Simulation summary

| crystal | system | theory | E_strain [meV/atom] | applied uniaxial stress (σ > 0 for tension) [GPa] |
|---|---|---|---|---|
| cubic BP | under uniaxial strain of +1.5% in the [111] direction | MACE-MPA-0 (machine-learned potential) | 2.641 | 4.801 |